Compound & Symmetry & Case & Functional & Remark & Valence band maximum below the vacuum level [eV] \\
\hline
triclinic Al$_2$H$_4$O$_9$Si$_2$ & P1 & free-standing 2D crystal, 2-layer & r²SCAN+D3(BJ) & doubtful & 8.63 \\
(100) tetragonal AlGa$_2$NP$_2$ surface & I$\bar{4}$m2 & 3.6-Å-thick slab & hybrid DFT (HSE06) & - & 5.73 \\